Q: What does r2SCAN+rVV10 give for a short-circuited Mo(110)/ZrO2(001)/Mo(110) capacitor with a polar Pca2_1 film (8 cation planes thick, bcc Mo strained to fit the film, abrupt single-domain model, polarization counted from cubic fluorite, with 1/2 O removed and 1/2 F added for each outermost cation at its top interface, polarized toward the top interface, planes counted from the interface that the polarization points away from) (remark: not checked against measurements)?
A: The density of states at the Fermi level in cation plane 7 is 0.0079 per eV per cation and the density of states at the Fermi level in cation plane 8 is 0.19 per eV per cation.